## barium zirconate (BaZrO3) (I4/mcm, no. 140)
PBEsol results
remark: doubtful
hole effective mass (harmonic mean over directions): 1.363 mₑ

## MgZnNBr (R3m, no. 160), P = 1 GPa
RPBE+D3 results
remark: doubtful
hole effective mass (harmonic mean over directions): 0.641 mₑ